Computed values

Crystal, Symmetry, System, Method, Remark, Result
trigonal TaW2CN2, P3m1, "neutral vacancy on the tungsten sublattice (next to 6 N), 24-atom supercell", PBEsol, -, DOS near EF (about ±0.4 eV) 0.279 states/eV per atom
cubic Mn4Rh4Co3IrSi4, P-43m, -, r²SCAN+rVV10, doubtful: it includes the strain energy of another functional's geometry, "energy of mixing ΔE_mix (reference states: MnRhCoSi and MnRhIrSi, both in space group F-43m) -2.978 meV/atom"
Bi2Se2Te, -, "S substituting for Se (3-fold site) in a sheet, 25% S", PBEsol, doubtful, ionization potential 5.44 eV
tetragonal lithium oxide (001) surface, P4_2/mnm, 18.4 Å thick film, LDA, doubtful: it includes the strain energy of another functional's geometry, surface formation energy 1.34 J/m^2